First-principles data

Compound; Symmetry; System; Method; Result
Pb3ZrTi2O9; Pm, no. 6; under uniaxial strain of -1.5% in the [010] direction; DFT-PBEsol; volume 13.2 Å³ per atom
Sn2Mo2S7Se; P3m1; -; DFT (LDA); density of states N(E) averaged over approximately EF ± 0.4 eV 0.207 states/eV per atom